Calculated properties

| Formula | Symmetry | Case | Method | Remark | Energy of substitution [eV] |
|---|---|---|---|---|---|
| BaSi2 | P4332 | N substituting for Si, 1 in 32 | r²SCAN+rVV10 | - | 1.70 |
| CdHg₃Se₄ | I-42m | zinc substitutional on cadmium (Zn_Cd), 1 in 4 | LDA | doubtful: it includes the strain energy of another functional's geometry | -0.05 |
| D022 TaAl3 | I4/mmm | Ag substituting for Ta, 1 in 9 | HSE06 | - | 2.44 |
| AuAg2 | Immm | Cd substituting for Au, 1 in 9 | r²SCAN+SOC | doubtful: it includes the strain energy of another functional's geometry | 0.02 |
| Cu3Au-type PtCu₃ | - | gallium substitutional on platinum (Ga_Pt), 1 in 8 | HSE06 | doubtful: it includes the strain energy of another functional's geometry | -0.20 |
| 2H-MoS2 | P63/mmc | Ge substituting for Mo, 1 in 8 | PET-OMat-S (machine-learned potential) | doubtful: it includes the strain energy of another functional's geometry | 4.74 |
| InGaAlP₃ | Pm | lead substitutional on gallium (Pb_Ga) (site 1 of 2), 1 in 4 | HSE06 | doubtful: it includes the strain energy of another functional's geometry | 2.27 |
| CsKAgSb | P21/m | Bi substituting for Sb, 1 in 8 | SevenNet-l3i5 (machine-learned potential) | doubtful: it relaxed to a cell whose proportions differ from the given one's by over 8% | 0.29 |
| Nb₂S | C2/m | chlorine substitutional on sulfur (Cl_S) (site 1 of 2), 1 in 12 | r²SCAN+SOC | doubtful: it includes the strain energy of another functional's geometry | 1.61 |
| Mg₂Pd₅P₂ | P4/mmm | gold substitutional on palladium (Au_Pd) (14-fold site), 1 in 20 | r2SCAN | - | 0.27 |
| Ge₃SiC₄ | Cm | phosphorus substitutional on carbon (P_C) (site 3 of 3), 1 in 16 | vdW-DF3-opt2 | doubtful: it includes the strain energy of another functional's geometry | -0.05 |
| Au₃SnP₇ | P2₁/m | antimony substitutional on tin (Sb_Sn), 1 in 4 | PBEsol | - | 0.92 |
| Ge₃Si | Pmma | arsenic substitutional on germanium (As_Ge) (site 1 of 3), 1 in 24 | PBEsol | - | 0.50 |
| Ca₂AgTeO₆ | P1 | sulfur substitutional on oxygen (S_O) (site 4 of 6), 1 in 18 | r2SCAN | doubtful: it includes the strain energy of another functional's geometry | 2.45 |
| Y₈BTe₄S₃ | R-3m | carbon substitutional on sulfur (C_S), 1 in 6 | optPBE-vdW | doubtful: it includes the strain energy of another functional's geometry | 3.11 |
| La2RhIn8 | Cmmm | Pb substituting for In (site 1 of 3), 1 in 24 | r²SCAN+SOC | doubtful: it includes the strain energy of another functional's geometry | -0.01 |
| In2SiO5 | P-1 | Pb substituting for In (site 4 of 4), 1 in 8 | r2SCAN | - | 2.92 |
| In₂PAs | P3m1 | tellurium substitutional on phosphorus (Te_P) (site 3 of 4), 1 in 12 | SevenNet-l3i5 (machine-learned potential) | - | -0.15 |
| HgZn₆Te₇ | P1 | iodine substitutional on tellurium (I_Te) (site 1 of 7), 1 in 14 | optB88-vdW | doubtful: it includes the strain energy of another functional's geometry | 0.27 |
| K₂HfTaO₆ | Fm-3m | cesium substitutional on potassium (Cs_K), 1 in 8 | PBEsol | - | 0.97 |
| Zr5Te6 | P-3m1 | Sn substituting for Zr (site 4 of 4), 1 in 15 | SG4 | doubtful: it includes the strain energy of another functional's geometry | 2.37 |
| Au₄InSn₂ | Pbam | platinum substitutional on gold (Pt_Au) (next to 2 Au, 2 In and 3 Sn), 1 in 16 | MS1 | doubtful: it includes the strain energy of another functional's geometry | -0.32 |
| Fr₃Ag₃Sb₂ | R-3m | mercury substitutional on silver (Hg_Ag), 1 in 12 | PBEsol | doubtful | 0.29 |
| Y3Pd12In | P4/mmm | Hf substituting for Y (site 2 of 2), 1 in 6 | r2SCAN | - | -0.15 |
| Li3CuCl4 | R3m | O substituting for Cl (site 4 of 4), 1 in 16 | r²SCAN+rVV10 | - | 0.92 |
| laitakarite (Bi₄Se₃) | - | phosphorus substitutional on bismuth (P_Bi) (3-fold site), 1 in 16 | LDA | doubtful: it includes the strain energy of another functional's geometry | 0.38 |
| SeS | P212121 | P substituting for S (site 2 of 2), 1 in 16 | TM | doubtful: it includes the strain energy of another functional's geometry | 0.75 |
| Nb₆Al₇ | R-3m | mercury substitutional on aluminum (Hg_Al) (6-fold site), 1 in 28 | r2SCAN | - | 0.61 |
| Ga₆AlAs₄Sb₃ | Cm | silicon substitutional on antimony (Si_Sb) (site 3 of 3), 1 in 9 | r²SCAN+SOC | doubtful: it includes the strain energy of another functional's geometry | 0.65 |
| LuPtAs | P6₃/mmc | gold substitutional on platinum (Au_Pt), 1 in 12 | r2SCAN | doubtful: the k-mesh, or the interpolation on it, may be too coarse | 0.93 |
| CaTi₂O₄ | Cmcm | strontium substitutional on calcium (Sr_Ca), 1 in 6 | HSE06 | - | 0.58 |
| Pb₂Sn₂SeTe₃ | P1 | antimony substitutional on selenium (Sb_Se), 1 in 4 | HSE06 | doubtful: it includes the strain energy of another functional's geometry | 1.38 |